Relaxed structures from a DFT study of Be on Al's site next to Zr on Al's site in AlN (P63mc)

They can include metastable forms and reference structures, such as a clean host or a free molecule. Learned potentials proposed many of the starting structures, and made any amorphous part.

A periodic cell (Al148BeN150Zr, charge +1, net moment 1 μB), relaxed in DD-r2SCAN (23.6% exact exchange):
300
Lattice="15.468 0 0 -7.734 13.3956 0 0 0 14.8518" pbc="T T T"
Al 0.032 1.847 0.004
Al 3.101 1.791 -0.001
Al 1.555 4.48 0.001
Al 10.815 4.473 0
Al 3.084 7.131 0.001
Al 9.286 7.13 0.001
Al 7.764 9.768 0.003
Al -6.126 12.503 0.002
Al -3.07 12.505 -0.001
N -0.003 1.787 1.891
N 3.091 1.786 1.89
N 6.187 1.786 1.89
N 9.281 1.788 1.887
N 12.377 1.792 1.885
N -1.546 4.466 1.888
N 1.548 4.466 1.892
N 4.64 4.465 1.889
N 7.731 4.465 1.887
N 10.825 4.467 1.892
N -3.095 7.145 1.889
N 0 7.143 1.887
N 3.093 7.143 1.892
N 6.186 7.144 1.888
N 9.28 7.143 1.892
N -4.642 9.824 1.89
N -1.548 9.825 1.89
N 1.545 9.821 1.885
N 4.641 9.82 1.888
N 7.735 9.824 1.892
N -6.186 12.502 1.89
N -3.094 12.505 1.89
N -0.006 12.504 1.888
N 6.187 12.501 1.971
N 3.098 12.501 2.145
Al 1.55 0.896 2.482
Al 4.641 0.895 2.475
Al 7.732 0.894 2.474
Al 13.92 0.929 2.519
Al 10.825 0.955 2.494
Al 0.002 3.582 2.481
Al 3.095 3.573 2.476
Al 6.186 3.572 2.474
Al 9.274 3.578 2.471
Al 12.375 3.588 2.477
Al 4.639 6.248 2.475
Al 7.733 6.248 2.474
Al -1.547 6.255 2.473
Al 1.545 6.252 2.477
Al 10.828 6.253 2.477
Al -3.092 8.93 2.474
Al -0.005 8.925 2.469
Al 3.085 8.924 2.481
Al 6.19 8.919 2.479
Al 9.288 8.924 2.481
Al -4.632 11.608 2.48
Al -1.553 11.61 2.473
Al 1.489 11.579 2.487
Al 4.667 11.556 2.548
Al 7.769 11.594 2.513
N 1.543 0.892 4.372
N 4.639 0.893 4.365
N 7.734 0.894 4.364
N 10.83 0.898 4.381
N 13.92 0.899 4.39
N -0.001 3.571 4.369
N 3.093 3.572 4.365
N 6.186 3.573 4.364
N 9.279 3.572 4.362
N 12.374 3.571 4.367
N -1.548 6.252 4.363
N 1.545 6.251 4.366
N 4.64 6.251 4.365
N 7.733 6.251 4.364
N 10.827 6.252 4.366
N -3.095 8.931 4.364
N 0 8.93 4.361
N 3.095 8.931 4.369
N 6.186 8.932 4.37
N 9.279 8.931 4.37
N -4.642 11.61 4.368
N -1.548 11.61 4.364
N 1.543 11.608 4.375
N 4.644 11.6 4.41
N 7.739 11.607 4.387
Al 6.185 1.788 4.949
Al 7.732 4.465 4.95
Al -3.094 7.145 4.95
Al -0.002 7.144 4.949
Al -1.548 9.823 4.948
Al 0.005 1.792 4.968
Al 3.095 1.788 4.952
Al 9.272 1.792 4.956
Al 12.376 1.795 4.974
Al -1.547 4.469 4.952
Al 1.548 4.467 4.951
Al 4.64 4.464 4.95
Al 10.824 4.467 4.95
Al 3.092 7.14 4.951
Al 6.187 7.14 4.952
Al 9.28 7.142 4.952
Al -4.639 9.823 4.953
Al 1.544 9.816 4.956
Al 4.639 9.807 4.978
Al 7.736 9.818 4.967
Al -6.18 12.504 4.968
Al -3.093 12.504 4.951
Al -0.009 12.507 4.954
Al 3.087 12.504 4.97
Al 6.195 12.506 4.976
N 3.093 1.787 6.841
N 6.186 1.787 6.839
N 9.278 1.787 6.842
N -1.548 4.467 6.841
N 1.546 4.465 6.841
N 4.64 4.465 6.84
N 7.733 4.465 6.839
N 10.826 4.465 6.84
N -3.095 7.145 6.84
N -0.002 7.145 6.839
N 3.093 7.143 6.84
N 6.187 7.143 6.841
N 9.279 7.144 6.841
N -4.641 9.823 6.842
N -1.548 9.824 6.838
N 1.545 9.822 6.842
N -3.095 12.503 6.84
N -0.003 12.504 6.841
N -0.002 1.786 6.856
N 12.375 1.787 6.858
N 4.639 9.821 6.861
N 7.733 9.825 6.856
N -6.189 12.502 6.856
N 3.093 12.502 6.855
N 6.188 12.504 6.863
Al 1.551 0.896 7.43
Al 4.641 0.894 7.425
Al 7.73 0.895 7.426
Al 10.821 0.897 7.428
Al 13.921 0.894 7.445
Al -0.001 3.579 7.427
Al 3.094 3.573 7.425
Al 6.186 3.572 7.425
Al 9.278 3.574 7.426
Al 12.373 3.58 7.428
Al 4.639 6.249 7.425
Al 7.733 6.249 7.426
Al -1.548 6.254 7.425
Al 1.544 6.251 7.424
Al 10.827 6.252 7.424
Al -3.093 8.93 7.425
Al -0.004 8.929 7.425
Al 3.087 8.925 7.429
Al 6.188 8.923 7.432
Al 9.284 8.927 7.427
Al -4.636 11.607 7.428
Al -1.549 11.608 7.424
Al 1.539 11.607 7.425
Al 4.64 11.609 7.441
Al 7.734 11.609 7.444
N 1.55 0.896 9.317
N 4.64 0.893 9.315
N 7.732 0.894 9.315
N 10.821 0.897 9.314
N 13.919 0.889 9.347
N -0.002 3.578 9.315
N 3.093 3.573 9.315
N 6.186 3.572 9.316
N 9.279 3.573 9.316
N 12.372 3.578 9.316
N 7.733 6.25 9.317
N -1.548 6.253 9.316
N 1.544 6.252 9.313
N 4.639 6.25 9.316
N 10.827 6.252 9.314
N -3.094 8.93 9.315
N -0.004 8.93 9.315
N 3.086 8.926 9.316
N 6.187 8.924 9.318
N 9.283 8.928 9.316
N -4.638 11.608 9.317
N -1.549 11.608 9.313
N 1.539 11.606 9.312
N 4.641 11.611 9.342
N 7.729 11.611 9.346
Al 0.011 1.796 9.891
Al 3.098 1.789 9.901
Al 6.186 1.787 9.9
Al 9.274 1.789 9.9
Al 12.36 1.797 9.89
Al -1.549 4.47 9.9
Al 1.548 4.468 9.897
Al 4.64 4.465 9.9
Al 7.732 4.464 9.901
Al 10.823 4.469 9.898
Al -3.095 7.145 9.899
Al -0.002 7.145 9.9
Al 3.09 7.139 9.897
Al 6.186 7.137 9.903
Al 9.281 7.14 9.898
Al -4.638 9.822 9.899
Al -1.549 9.824 9.899
Al 1.54 9.821 9.897
Al 4.635 9.807 9.888
Al 7.735 9.809 9.894
Al -6.175 12.507 9.894
Al -3.091 12.504 9.899
Al -0.007 12.503 9.896
Al 3.076 12.508 9.884
Al 6.184 12.502 9.928
N 0.014 1.8 11.78
N 3.096 1.788 11.793
N 6.186 1.788 11.79
N 9.277 1.787 11.792
N 12.355 1.8 11.779
N -1.549 4.467 11.793
N 1.55 4.469 11.787
N 4.641 4.465 11.791
N 7.733 4.464 11.793
N 10.82 4.469 11.788
N -3.096 7.145 11.79
N -0.001 7.146 11.792
N 3.091 7.137 11.786
N 6.186 7.141 11.796
N 9.28 7.139 11.788
N -4.641 9.823 11.792
N -1.548 9.825 11.79
N 1.543 9.823 11.789
N 4.632 9.801 11.777
N 7.735 9.805 11.783
N -6.172 12.509 11.784
N -3.089 12.505 11.789
N -0.008 12.506 11.784
N 3.068 12.509 11.769
N 6.179 12.502 11.884
Al 13.919 0.957 12.317
Al 4.575 11.575 12.313
Al 7.781 11.581 12.327
Al 1.553 0.898 12.37
Al 4.643 0.894 12.374
Al 7.729 0.894 12.374
Al 10.819 0.895 12.368
Al 0.005 3.589 12.371
Al 3.095 3.575 12.374
Al 6.186 3.572 12.375
Al 9.278 3.571 12.377
Al 12.365 3.588 12.371
Al 4.637 6.248 12.374
Al 7.734 6.247 12.375
Al -1.548 6.256 12.375
Al 1.544 6.252 12.373
Al 10.827 6.252 12.373
Al -3.091 8.93 12.375
Al -0.004 8.931 12.377
Al 3.079 8.915 12.369
Al 6.183 8.924 12.37
Al 9.289 8.918 12.371
Al -4.625 11.608 12.372
Al -1.546 11.61 12.376
Al 1.524 11.607 12.367
N 13.919 1.054 14.214
N 7.847 11.54 14.225
N 4.426 11.558 14.213
N 10.836 0.809 14.273
N 1.54 0.892 14.268
N 4.641 0.894 14.267
N 7.731 0.894 14.264
N 0.01 3.604 14.263
N 3.093 3.574 14.267
N 6.186 3.572 14.266
N 9.286 3.553 14.27
N 12.356 3.591 14.264
N 7.733 6.25 14.268
N -1.547 6.258 14.266
N 1.543 6.253 14.264
N 4.638 6.251 14.267
N 10.828 6.25 14.265
N -3.087 8.93 14.266
N 0.006 8.942 14.267
N 3.067 8.9 14.259
N 9.299 8.907 14.264
N 6.173 8.951 14.27
N -4.609 11.606 14.264
N -1.53 11.613 14.267
N 1.575 11.644 14.263
Be 3.006 12.496 14.401
Al 9.291 1.748 14.843
Al 6.19 1.787 14.85
Al 12.318 1.821 14.844
Al -1.551 4.476 14.847
Al 7.735 4.456 14.848
Al -3.093 7.146 14.85
Al 6.182 7.141 14.849
Al 0.002 7.153 14.847
Al -4.629 9.818 14.85
Al -1.541 9.827 14.849
Al 4.576 9.788 14.847
Al 1.555 9.854 14.839
Al 0.024 12.509 14.845
Zr 6.126 12.502 14.756
Al 4.643 4.464 14.85

A periodic cell (Al148BeN150Zr), relaxed in DD-r2SCAN (23.6% exact exchange):
300
Lattice="15.468 0 0 -7.734 13.3956 0 0 0 14.8518" pbc="T T T"
Al -1.541 4.48 -0.001
Al 7.725 4.48 -0.001
Al -0.009 7.131 0.001
Al 6.194 7.131 0.001
Al -6.171 12.506 0.002
Al -3.113 12.506 0.002
Al 6.262 12.504 -0.001
N -0.001 1.788 1.888
N 3.092 1.788 1.89
N 6.185 1.788 1.888
N 9.277 1.794 1.879
N 12.375 1.794 1.879
N -1.544 4.47 1.892
N 1.547 4.467 1.89
N 4.638 4.467 1.89
N 7.729 4.47 1.892
N 10.826 4.47 1.889
N -3.094 7.146 1.891
N -0.001 7.144 1.893
N 3.092 7.148 1.89
N 6.185 7.144 1.893
N 9.278 7.146 1.891
N -4.642 9.826 1.891
N -1.548 9.825 1.891
N 1.543 9.823 1.886
N 4.642 9.823 1.886
N 7.733 9.825 1.891
N -6.186 12.505 1.894
N -3.097 12.505 1.894
N -0.007 12.503 1.886
N 3.092 12.508 1.908
N 6.192 12.503 1.886
Al 1.546 0.897 2.476
Al 4.639 0.897 2.476
Al 7.733 0.899 2.471
Al 10.826 0.922 2.482
Al 13.92 0.899 2.471
Al -0.001 3.574 2.475
Al 3.092 3.574 2.475
Al 6.185 3.574 2.475
Al 9.278 3.581 2.473
Al 12.374 3.581 2.473
Al -1.549 6.253 2.478
Al 1.546 6.251 2.476
Al 4.639 6.251 2.476
Al 7.733 6.253 2.478
Al 10.826 6.254 2.475
Al -3.096 8.931 2.475
Al -0.006 8.928 2.48
Al 3.092 8.931 2.478
Al 6.191 8.928 2.48
Al 9.281 8.931 2.475
Al -4.642 11.61 2.479
Al -1.555 11.61 2.481
Al 1.528 11.603 2.487
Al 4.656 11.603 2.487
Al 7.739 11.609 2.481
N 1.545 0.895 4.366
N 4.639 0.895 4.366
N 7.735 0.893 4.363
N 10.826 0.897 4.364
N 13.918 0.893 4.364
N -0.001 3.573 4.366
N 3.092 3.573 4.366
N 6.186 3.573 4.366
N 9.279 3.573 4.363
N 12.373 3.573 4.363
N -1.548 6.253 4.368
N 1.546 6.253 4.366
N 4.638 6.253 4.366
N 7.732 6.253 4.368
N 10.826 6.253 4.366
N -3.095 8.932 4.366
N 0 8.933 4.37
N 3.092 8.935 4.369
N 6.184 8.933 4.37
N 9.279 8.932 4.366
N -4.642 11.611 4.368
N -1.547 11.612 4.37
N 1.544 11.61 4.368
N 4.641 11.61 4.368
N 7.731 11.612 4.37
Al -0.003 1.787 4.951
Al 3.092 1.788 4.952
Al 6.187 1.787 4.951
Al 9.279 1.789 4.955
Al 12.373 1.789 4.955
Al -1.549 4.465 4.952
Al 1.545 4.465 4.951
Al 4.639 4.465 4.951
Al 7.733 4.465 4.952
Al 10.826 4.466 4.951
Al -3.096 7.145 4.951
Al -0.001 7.144 4.952
Al 3.092 7.145 4.951
Al 6.186 7.144 4.952
Al 9.28 7.145 4.951
Al -4.642 9.824 4.951
Al -1.549 9.824 4.953
Al 1.545 9.826 4.961
Al 4.64 9.826 4.961
Al 7.734 9.824 4.953
Al -6.188 12.506 4.952
Al -3.095 12.506 4.952
Al -0.001 12.506 4.961
Al 3.092 12.506 4.953
Al 6.185 12.506 4.961
N -0.004 1.786 6.841
N 3.092 1.786 6.842
N 6.188 1.786 6.841
N 9.283 1.785 6.84
N 12.37 1.785 6.84
N -1.55 4.463 6.842
N 1.545 4.465 6.841
N 4.64 4.465 6.841
N 7.734 4.463 6.841
N 10.826 4.464 6.841
N -3.095 7.145 6.841
N -0.001 7.144 6.842
N 3.092 7.145 6.841
N 6.186 7.144 6.842
N 9.28 7.145 6.841
N -4.642 9.824 6.841
N -1.549 9.824 6.841
N 7.733 9.824 6.841
N -6.189 12.505 6.841
N -3.095 12.505 6.841
N 3.092 12.503 6.842
N 1.546 9.83 6.853
N 4.639 9.83 6.853
N 0.004 12.503 6.852
N 6.18 12.503 6.852
Al 1.543 0.895 7.428
Al 4.641 0.895 7.427
Al 7.738 0.899 7.434
Al 10.826 0.89 7.44
Al 13.914 0.899 7.434
Al -0.003 3.572 7.428
Al 3.092 3.572 7.427
Al 6.188 3.572 7.428
Al 9.282 3.568 7.433
Al 12.371 3.568 7.433
Al -1.55 6.249 7.426
Al 7.734 6.249 7.426
Al 10.826 6.249 7.426
Al 1.545 6.25 7.426
Al 4.639 6.25 7.426
Al -3.096 8.93 7.426
Al -0.004 8.93 7.426
Al 3.092 8.929 7.427
Al 6.188 8.93 7.426
Al 9.28 8.93 7.426
Al -4.642 11.611 7.424
Al -1.548 11.61 7.425
Al 4.63 11.617 7.45
Al 7.733 11.61 7.425
Al 1.554 11.617 7.45
N 1.543 0.895 9.318
N 4.641 0.895 9.318
N 7.739 0.899 9.32
N 10.826 0.883 9.321
N 13.914 0.899 9.32
N -0.002 3.572 9.317
N 3.092 3.572 9.317
N 6.187 3.572 9.317
N 9.283 3.567 9.319
N 12.37 3.567 9.319
N -1.55 6.248 9.315
N 1.545 6.249 9.316
N 4.639 6.249 9.316
N 7.735 6.248 9.315
N 10.826 6.251 9.315
N -3.096 8.93 9.316
N -0.004 8.928 9.314
N 3.092 8.925 9.314
N 6.189 8.928 9.314
N 9.28 8.93 9.316
N -4.642 11.61 9.313
N -1.551 11.608 9.312
N 7.736 11.608 9.312
N 1.557 11.618 9.353
N 4.628 11.618 9.353
Al -0.008 1.787 9.907
Al 3.092 1.786 9.902
Al 6.192 1.787 9.907
Al 9.298 1.78 9.94
Al 12.355 1.78 9.94
Al -1.554 4.459 9.903
Al 1.543 4.463 9.901
Al 4.641 4.463 9.901
Al 7.738 4.459 9.903
Al 10.826 4.463 9.905
Al -3.096 7.142 9.9
Al -0.004 7.139 9.898
Al 3.092 7.139 9.901
Al 6.189 7.139 9.898
Al 9.281 7.142 9.9
Al -4.642 9.824 9.899
Al -1.55 9.823 9.899
Al 1.545 9.816 9.893
Al 4.639 9.816 9.893
Al 7.735 9.823 9.899
Al -6.187 12.504 9.898
Al -3.097 12.504 9.898
Al -0.011 12.511 9.894
Al 6.195 12.511 9.894
Al 3.092 12.532 9.993
N -0.012 1.783 11.797
N 3.092 1.786 11.793
N 6.197 1.783 11.797
N 9.324 1.77 11.81
N 12.329 1.77 11.81
N -1.554 4.459 11.791
N 1.544 4.462 11.793
N 4.641 4.462 11.793
N 7.739 4.459 11.791
N 10.826 4.473 11.792
N -3.096 7.145 11.79
N -0.005 7.135 11.788
N 3.092 7.139 11.794
N 6.19 7.135 11.788
N 9.28 7.145 11.79
N -4.642 9.825 11.79
N -1.551 9.823 11.791
N 1.539 9.802 11.779
N 4.646 9.802 11.779
N 7.736 9.823 11.791
N -6.182 12.505 11.787
N -3.101 12.505 11.787
N -0.027 12.507 11.777
N 6.212 12.507 11.776
N 3.092 12.525 11.932
Al 1.5 11.594 12.31
Al 4.685 11.594 12.31
Al 1.54 0.894 12.373
Al 4.645 0.895 12.373
Al 7.774 0.899 12.366
Al 13.878 0.899 12.366
Be 10.826 1.002 12.361
Al 9.295 3.549 12.369
Al 12.357 3.549 12.369
Al -0.009 3.57 12.374
Al 3.092 3.571 12.374
Al 6.194 3.57 12.374
Al -1.554 6.242 12.372
Al 1.542 6.247 12.374
Al 4.642 6.247 12.374
Al 7.739 6.242 12.373
Al 10.826 6.25 12.375
Al -3.098 8.928 12.374
Al -0.012 8.918 12.37
Al 3.092 8.927 12.366
Al 6.196 8.918 12.37
Al 9.282 8.928 12.374
Al -4.642 11.611 12.373
Al -1.563 11.61 12.37
Al 7.747 11.61 12.37
N 10.826 1.086 14.191
N 1.384 11.526 14.211
N 4.8 11.526 14.211
N 1.547 0.894 14.267
N 4.638 0.895 14.267
N 7.737 0.89 14.27
N 13.916 0.89 14.27
N 0 3.575 14.268
N 3.092 3.574 14.267
N 6.185 3.575 14.268
N 9.266 3.617 14.265
N 12.386 3.618 14.265
N -1.55 6.256 14.265
N 1.545 6.252 14.268
N 4.639 6.252 14.268
N 7.734 6.256 14.265
N 10.826 6.263 14.267
N -3.101 8.929 14.266
N -0.026 8.903 14.263
N 3.092 8.939 14.266
N 6.21 8.903 14.263
N 9.285 8.929 14.266
N -4.642 11.608 14.265
N -1.59 11.603 14.263
N 7.774 11.603 14.263
Zr 3.092 12.544 14.65
Al 0.001 1.79 14.847
Al 3.092 1.79 14.85
Al 6.184 1.79 14.847
Al 9.259 1.851 14.829
Al 12.394 1.851 14.829
Al 10.826 4.481 14.846
Al -3.096 7.146 14.85
Al 3.092 7.14 14.849
Al 9.28 7.146 14.85
Al -1.561 9.818 14.849
Al 1.508 9.77 14.85
Al 4.677 9.771 14.85
Al 7.745 9.818 14.849
Al 1.547 4.464 14.85
Al 4.638 4.464 14.85
Al -4.642 9.824 14.85
Al -0.077 12.504 14.85

A periodic cell (Al148BeN150Zr, charge -1, net moment 1 μB), relaxed in DD-r2SCAN (23.6% exact exchange):
300
Lattice="15.468 0 0 -7.734 13.3956 0 0 0 14.8518" pbc="T T T"
Al 0.001 1.786 0
Al 3.095 1.785 0
Al 6.187 1.786 0.001
Al 9.28 1.787 0.001
Al 12.374 1.786 0
Al -1.545 4.465 0.001
Al 1.547 4.465 0
Al 4.642 4.464 0
Al 7.735 4.469 -0.001
Al 10.828 4.465 0.001
Al -3.092 7.143 0
Al 0.001 7.143 0.001
Al 3.094 7.144 0
Al 6.189 7.149 0.001
Al 9.284 7.145 -0.001
Al -4.639 9.82 -0.001
Al -1.547 9.823 0.001
Al 1.547 9.824 0
Al 4.645 9.82 0.001
Al -6.19 12.498 0.001
Al -3.097 12.5 -0.001
Al -0.002 12.503 0.001
Al 6.192 12.5 0.001
N 0 1.788 1.888
N 3.095 1.785 1.89
N 6.186 1.786 1.892
N 9.279 1.787 1.891
N 12.372 1.787 1.89
N -1.546 4.465 1.891
N 1.547 4.465 1.891
N 4.641 4.464 1.89
N 7.734 4.466 1.889
N 10.827 4.466 1.891
N -3.092 7.143 1.889
N 0 7.143 1.891
N 3.092 7.143 1.888
N 6.189 7.148 1.896
N 9.282 7.146 1.888
N -4.641 9.821 1.888
N -1.548 9.823 1.891
N 1.545 9.825 1.89
N 4.643 9.821 1.896
N 7.733 9.824 1.877
N -6.189 12.499 1.896
N -3.095 12.502 1.889
N -0.002 12.503 1.891
N 3.09 12.504 1.888
N 6.19 12.501 1.896
Al 1.546 0.891 2.472
Al 4.64 0.89 2.477
Al 7.733 0.893 2.477
Al 10.826 0.894 2.475
Al 13.921 0.894 2.472
Al 0 3.572 2.476
Al 3.094 3.571 2.474
Al 6.189 3.574 2.477
Al 9.28 3.575 2.477
Al 12.373 3.574 2.475
Al -1.548 6.252 2.477
Al 1.547 6.251 2.476
Al 4.642 6.252 2.472
Al 7.74 6.255 2.478
Al 10.825 6.255 2.479
Al -3.099 8.93 2.479
Al -0.003 8.93 2.475
Al 3.093 8.929 2.472
Al 6.2 8.937 2.49
Al 9.273 8.934 2.483
Al -4.64 11.602 2.478
Al -1.55 11.609 2.477
Al 1.545 11.61 2.475
Al 4.638 11.61 2.469
Al 7.735 11.595 2.49
N 1.546 0.896 4.358
N 4.64 0.89 4.367
N 7.732 0.894 4.367
N 10.824 0.895 4.364
N 13.92 0.899 4.358
N 0 3.572 4.366
N 3.093 3.572 4.363
N 6.19 3.573 4.367
N 9.28 3.574 4.366
N 12.373 3.575 4.364
N 4.637 6.25 4.358
N -1.546 6.251 4.366
N 1.546 6.251 4.366
N 7.741 6.253 4.362
N 10.828 6.255 4.363
N -3.097 8.928 4.363
N -0.004 8.93 4.364
N 3.087 8.928 4.358
N 6.199 8.938 4.392
N 9.269 8.937 4.366
N -4.639 11.602 4.362
N -1.549 11.609 4.366
N 1.543 11.611 4.364
N 4.631 11.615 4.353
N 7.733 11.595 4.392
Al 0 1.785 4.95
Al 3.093 1.785 4.948
Al 12.372 1.79 4.948
Al 4.641 4.466 4.948
Al 3.094 7.145 4.95
Al 6.191 7.137 4.94
Al 1.542 9.823 4.948
Al 4.634 9.829 4.937
Al -6.179 12.503 4.94
Al 6.179 12.505 4.937
Al 6.185 1.787 4.953
Al 9.278 1.79 4.952
Al -1.548 4.466 4.951
Al 1.547 4.465 4.951
Al 7.737 4.474 4.957
Al 10.825 4.474 4.952
Al -3.096 7.145 4.955
Al -0.002 7.145 4.951
Al 9.285 7.163 4.981
Al -4.655 9.81 4.981
Al -1.556 9.821 4.952
Al -3.1 12.495 4.957
Al -0.005 12.502 4.952
Al 3.089 12.505 4.95
Al 7.755 9.811 5.056
N 0 1.787 6.841
N 3.097 1.79 6.836
N 6.184 1.788 6.843
N 9.276 1.791 6.842
N 12.365 1.795 6.835
N -1.545 4.464 6.841
N 1.548 4.464 6.841
N 4.638 4.46 6.836
N 7.736 4.478 6.847
N 10.827 4.47 6.839
N -3.084 7.139 6.842
N 0.002 7.143 6.841
N 3.093 7.144 6.841
N 6.179 7.118 6.816
N 9.297 7.177 6.843
N -4.661 9.792 6.843
N -1.551 9.821 6.839
N 1.534 9.826 6.835
N 4.607 9.835 6.813
N -6.169 12.523 6.816
N -3.104 12.494 6.847
N -0.007 12.504 6.842
N 3.083 12.508 6.841
N 6.16 12.525 6.813
N 7.736 9.822 6.984
Al 1.554 0.898 7.426
Al 4.635 0.886 7.424
Al 7.73 0.895 7.425
Al 10.823 0.898 7.424
Al 13.911 0.904 7.424
Al 0 3.572 7.427
Al 3.096 3.571 7.425
Al 6.191 3.58 7.424
Al 9.281 3.583 7.424
Al 12.37 3.58 7.424
Al 4.64 6.243 7.426
Al -1.546 6.251 7.427
Al 1.547 6.251 7.427
Al 7.761 6.295 7.417
Al 10.817 6.272 7.423
Be 9.427 8.846 7.422
Al -3.117 8.929 7.423
Al -0.009 8.931 7.424
Al 3.079 8.933 7.424
Al 6.134 8.897 7.382
Al -4.665 11.564 7.417
Al -1.557 11.604 7.424
Al 1.54 11.61 7.424
Al 4.637 11.611 7.417
Al 7.737 11.672 7.383
N 5.963 8.82 9.243
N 9.545 8.778 9.197
N 7.717 11.858 9.243
N 1.567 0.934 9.315
N 4.642 0.893 9.318
N 7.732 0.894 9.317
N 10.821 0.897 9.318
N 13.896 0.939 9.313
N 0.002 3.576 9.317
N 3.094 3.572 9.317
N 6.188 3.57 9.318
N 9.279 3.571 9.319
N 12.378 3.57 9.316
N -1.533 6.243 9.318
N 1.545 6.247 9.317
N 4.615 6.213 9.315
N 10.869 6.2 9.317
N 7.733 6.263 9.318
N -3.028 8.92 9.317
N 0.004 8.928 9.316
N 3.041 8.929 9.313
N -4.651 11.604 9.318
N -1.547 11.611 9.319
N 1.54 11.613 9.318
N 4.635 11.612 9.314
Zr 7.84 9.762 9.554
Al 0 1.79 9.896
Al 3.102 1.797 9.905
Al 6.187 1.786 9.9
Al 9.275 1.788 9.901
Al 12.363 1.799 9.905
Al 10.838 4.446 9.904
Al -1.545 4.462 9.9
Al 1.548 4.464 9.9
Al 4.635 4.452 9.905
Al 7.733 4.472 9.895
Al -3.08 7.136 9.895
Al 0.003 7.143 9.9
Al 3.09 7.142 9.896
Al 6.15 7.113 9.905
Al 9.335 7.089 9.887
Al -4.566 9.804 9.886
Al -1.525 9.824 9.904
Al 1.529 9.827 9.905
Al 4.579 9.816 9.903
Al -3.1 12.5 9.895
Al -0.005 12.506 9.901
Al 3.088 12.506 9.899
Al -6.18 12.55 9.905
Al 6.163 12.559 9.903
N 0 1.786 11.793
N 3.097 1.788 11.798
N 6.187 1.786 11.793
N 9.279 1.785 11.793
N 12.371 1.786 11.798
N -1.545 4.462 11.794
N 1.548 4.464 11.794
N 4.64 4.461 11.798
N 7.734 4.464 11.79
N 10.831 4.456 11.797
N -3.086 7.14 11.792
N 0.003 7.144 11.794
N 3.093 7.144 11.793
N 6.181 7.134 11.794
N 9.294 7.131 11.787
N -4.623 9.818 11.787
N -1.537 9.825 11.797
N 1.545 9.825 11.798
N 4.633 9.824 11.794
N 7.746 9.816 11.844
N -6.181 12.513 11.794
N -3.093 12.502 11.79
N -0.001 12.504 11.793
N 3.092 12.503 11.793
N 6.182 12.508 11.794
Al 1.548 0.894 12.38
Al 4.641 0.891 12.376
Al 7.733 0.893 12.377
Al 10.826 0.893 12.377
Al 13.922 0.892 12.38
Al 0.001 3.571 12.375
Al 3.094 3.571 12.381
Al 6.189 3.573 12.376
Al 9.28 3.573 12.376
Al 12.376 3.57 12.381
Al -1.543 6.249 12.375
Al 4.64 6.25 12.38
Al 10.835 6.246 12.376
Al 1.549 6.251 12.375
Al 7.738 6.256 12.369
Al -3.086 8.926 12.376
Al 0.002 8.929 12.381
Al 3.094 8.93 12.38
Al 6.202 8.931 12.359
Al 9.285 8.928 12.371
Al -4.643 11.603 12.369
Al -1.548 11.609 12.376
Al 1.546 11.611 12.377
Al 4.643 11.608 12.376
Al 7.741 11.596 12.359
N 1.548 0.894 14.272
N 4.642 0.892 14.268
N 7.733 0.893 14.268
N 10.826 0.893 14.268
N 13.92 0.894 14.272
N 0.001 3.572 14.267
N 3.094 3.572 14.271
N 6.188 3.571 14.268
N 9.28 3.572 14.268
N 12.376 3.571 14.271
N -1.544 6.249 14.267
N 4.64 6.249 14.272
N 10.832 6.248 14.268
N 1.547 6.25 14.267
N 7.735 6.252 14.265
N -3.088 8.928 14.268
N 0.001 8.929 14.271
N 3.092 8.93 14.271
N 6.18 8.926 14.266
N 9.292 8.924 14.268
N -4.641 11.608 14.265
N -1.547 11.61 14.268
N 1.545 11.611 14.268
N 4.64 11.609 14.271
N 7.734 11.618 14.266
Al 7.735 9.822 14.829
Al 3.094 12.502 14.85
